compound  case  functional  remark  result
adsorbate-free β-Si3N4(0001)  C atom (bonded to H, 2 C and Ru; one of 6 alike) of intact adsorbed Ru(EtCp)2, surface coverage 0.67 nm⁻²  PBEsol ΔSCF on r²SCAN+rVV10 geometries  its lab check passed, but had no case like this; the surface is metastable, as it has a lower form; partly dissociated, with a bond stretched by over 18%  binding energy E_b of the carbon 1s level with respect to the vacuum level of the surface without adsorbates (calibrated to one measured line) 290.33 eV
fluorinated wurtzite ZnO(0001), with 5.6 bridging F per nm²  C atom (in C3H9Si; bonded to 3 H and Si; one of 3 alike) of reacted SiMe3Cl (split into C3H9FSi (with F from the slab, with no bond to the surface) and Cl (on Zn)), coverage 0.92 per nm²  r²SCAN ΔSCF on r²SCAN+rVV10 geometries  its lab check passed, but had no case like this; the slab has an unscreened polarization field; the slab's own field lowers the top's lines by roughly 0.2 eV against the substrate's; other products may be lower  binding energy E_b of the carbon 1s level with respect to the vacuum level of the surface without adsorbates (calibrated to one measured line) 289.89 eV
bare Mo(110)  C atom (bonded to H and 2 C, and to Mo of the surface; C-C 1.43 to 1.47 Å, C-surface Mo 2.49 Å; one of 3 alike) of intact adsorbed SiPh(OMe)3, coverage 0.65 per nm²  PBEsol ΔSCF on r²SCAN+rVV10 geometries  its lab check passed, but had no case like this  C 1s BE (vs. E_F, one-point calibration to experiment) 284.78 eV
a-HfO2 with F coverage of 6.7 nm⁻²  C atom (bonded to 3 H and C) of intact adsorbed EtSH, surface coverage 0.84 nm⁻²  PBEsol ΔSCF on r²SCAN+rVV10 geometries  its lab check passed, but had no case like this; one small patch, and a learned potential made the glass; the surface is metastable, as it has a lower form  binding energy E_b of the carbon 1s level with respect to the vacuum level of the surface without adsorbates (calibrated to one measured line) 290.58 eV
amorphous SiO2 with 4.1 OH groups/nm²  C atom (in C2H7O2Si; bonded to 3 H and O) of the adsorbed product of the step O-SiMe(OMe)2* + H2O → O-SiMe(OH)(OMe)* + MeOH (earlier: SiMe(OMe)3 binds at O-H and loses OMe as MeOH), surface coverage 0.69 nm⁻²  r²SCAN ΔSCF on r²SCAN+rVV10 geometries  its lab check passed, but had no case like this; one small patch, and a learned potential made the glass; the surface is metastable, as it has a lower form; the product may have lower forms  binding energy E_b of the carbon 1s level with respect to the vacuum level of the surface without adsorbates (calibrated to one measured line) 292.27 eV
hydroxyl-terminated hexagonal La2O3(0001) with a surface OH density of 10.0 nm⁻²  C atom (in C4H12N2Zr; bonded to 3 H and N; one of 4 alike) of the adsorbed product of the step O-H* + O-Zr(NMe2)3* → (O)2Zr(NMe2)2* + HNMe2 (earlier: Zr(NMe2)4 binds at O-H and loses NMe2 as HNMe2), surface coverage 0.83 nm⁻²  HSE06 ΔSCF on r²SCAN+rVV10 geometries  its lab check passed, but had no case like this; one of several forms of this termination; the surface is metastable, as it has a lower form; the product may have lower forms; a little less sure, as it converged slowly  binding energy E_b of the carbon 1s level with respect to the vacuum level of the surface without adsorbates (calibrated to one measured line) 289.18 eV
hydroxylated β-Ga2O3(010), with 5.8 terminal OH and 5.8 bridging OH per nm²  C atom (in C11H25HfN3; bonded to 3 H and N; C-N 1.45 Å; one of 5 alike) of reacted HfCp(NMe2)3 (turned into C11H25HfN3 (with H2 from the slab, on O)), coverage 0.73 per nm²  PBEsol ΔSCF on r²SCAN+rVV10 geometries  its lab check passed, but had no case like this; other products may be lower  binding energy E_b of the carbon 1s level with respect to the vacuum level of the surface without adsorbates (calibrated to one measured line) 290.88 eV
adsorbate-free W(110)  C atom (in CH3; bonded to 3 H, and to 3 W of the surface) of the adsorbed product of the step InMe3 → InMe2* + Me*, surface coverage 0.88 nm⁻²  PBEsol ΔSCF on r²SCAN+rVV10 geometries  its lab check passed, but had no case like this; the product may have lower forms  C 1s BE (vs. E_F, one-point calibration to experiment) 284.56 eV
Ru(0001) with one hcp-bound O atom per four top-layer Ru atoms (2×2 periodicity)  C atom (in CH3ClSi; bonded to 3 H and Si) of reacted SiMeCl3 (split into CH3ClSi (on O and Ru) and 2 × Cl (on Ru)), surface coverage 0.99 nm⁻²  PBEsol ΔSCF on r²SCAN+rVV10 geometries  its lab check passed, but had no case like this; other products may be lower  C 1s BE (vs. E_F, one-point calibration to experiment) 283.83 eV
OH-terminated m-ZrO2(-111) (4.5 bridging OH nm⁻²)  C atom (bonded to 2 H, C and Zn) of intact adsorbed ZnEt2, surface coverage 0.75 nm⁻²  PBEsol ΔSCF on r²SCAN+rVV10 geometries  its lab check passed, but had no case like this; a bond of the surface opens  binding energy E_b of the carbon 1s level with respect to the vacuum level of the surface without adsorbates (calibrated to one measured line) 288.11 eV
hydroxylated α-Al2O3(0001) surface with 5.1 terminal and 5.1 bridging OH groups per nm²  C atom (bonded to O and 2 C; one of 2 alike) of intact adsorbed acetylacetone (enol), surface coverage 0.73 nm⁻²  PBEsol ΔSCF on r²SCAN+rVV10 geometries  a bond of the surface opens; less sure, as electrons probably drifted into a level that the hole pulls down  binding energy E_b of the carbon 1s level with respect to the vacuum level of the surface without adsorbates (calibrated to one measured line) 293.52 eV
adsorbate-free Ir(111)  C atom (bonded to O and 2 C, and to Ir of the surface; C-O 1.40 Å, C-C 1.44 to 1.50 Å, C-surface Ir 2.19 Å) of intact adsorbed Ir(acac)3, surface coverage 0.63 nm⁻²  RPBE ΔSCF on r²SCAN+rVV10 geometries  its lab check passed, but had no case like this  C 1s BE (vs. E_F, one-point calibration to experiment) 285.72 eV